Computed values

| compound | space group | case | functional | result | lab value |
|---|---|---|---|---|---|
| NiAs-type magnesium selenide | - | electron transport | r2SCAN with spin–orbit coupling | Seebeck coefficient at 900 K (doping 1e+18 per cm³) -619 μV/K; Seebeck coefficient at 900 K (doping 1e+19 per cm³) -423 μV/K; Seebeck coefficient at 900 K (doping 1e+20 per cm³) -243 μV/K; Seebeck coefficient at 900 K (doping 1e+21 per cm³) -117 μV/K | - |
| Co(VO)<sub>2</sub>(PO<sub>4</sub>)<sub>2</sub> | P2<sub>1</sub>/c | at 300 K | r2SCAN+U | lattice thermal conductivity within one 100 nm grain (a) 3.5 W/(m K); lattice thermal conductivity within one 100 nm grain (b) 3.5 W/(m K); lattice thermal conductivity within one 100 nm grain (c) 2.9 W/(m K) | - |
| zinc gold gallium telluride (Zn<sub>2</sub>AuGaTe<sub>4</sub>) | I-42m | at 300 K | r2SCAN+rVV10 | median free path (heat carriers) 20 nm; median speed (heat carriers) 1.5 km/s; median lifetime (heat carriers) 16 ps | - |
| nickel subsulfide | Cmcm | - | r2SCAN meta-GGA | energy of formation -0.29 eV per atom | Ni3S2 (R32): formation enthalpy = -216 kJ/mol, or -0.4477 eV/atom (298 K) |